Simulation summary

Formula	Symmetry	Case	Theory	Result
tetragonal La2PdCu	P4/mmm, no. 123	-	DFT-HSE06	density of states within about 0.2 eV of the Fermi level 0.818 states/eV per atom; mean Fermi velocity 4.851 10⁵ m/s; shear modulus (Hill average) 17.31 GPa; Young's modulus (Hill average) 47.38 GPa; elastic constant C11 92.08 GPa; elastic constant C12 45.45 GPa
orthorhombic Hf2ZrN	Cmmm, no. 65	-1.2% uniaxial strain along [010]	r2SCAN+rVV10	density of states within about 0.2 eV of the Fermi level 0.409 states/eV per atom; mean Fermi velocity 4.380 10⁵ m/s; energy relative to the unstrained cell 1.834 meV/atom; uniaxial stress, positive in tension -2.849 GPa